Simulation summary

r2SCAN gives Fe6CoGe [I4/mmm] a density of 8.09 g/cm³, an energy above competing phases of 36 meV/atom, a cohesive energy of 4.64 eV/atom and a states at Fermi level of 0.45 per eV per atom.
r2SCAN+rVV10 predicts that Hg3Cd8WSe12 [P1] has a density of 6.41 g/cm³, an energy above competing phases of 187 meV/atom, a cohesive energy of 2.65 eV/atom and a states at Fermi level of 0.06 per eV per atom.